{"compound": "Cu(100), with half a layer of Cl in fourfold hollows (c(2×2))", "system": "butanethiol adsorbed, slab cell with a surface area of 1.01 nm²", "method": "r2SCAN+rVV10", "change in the surface-normal dipole moment per cell on adsorption, positive if its positive end is on the vacuum side [e Å]": 0.20, "ΔWF upon adsorption [eV]": -0.35, "ZPE correction to the adsorption energy [eV]": 0.01, "harmonic adsorption entropy at 250 °C and 1 bar [J/(mol K)]": -158}
{"compound": "amorphous TiO2 with 4.1 OH per nm²", "system": "ethanol adsorbed, 1.46 nm² cell", "method": "r2SCAN+rVV10", "remark": "one patch of a glass that a learned potential made", "change in the surface-normal dipole moment per cell on adsorption, positive if its positive end is on the vacuum side [e Å]": 0.46, "ZPE correction to the adsorption energy [eV]": 0.08, "harmonic adsorption entropy at 250 °C and 1 bar [J/(mol K)]": -179}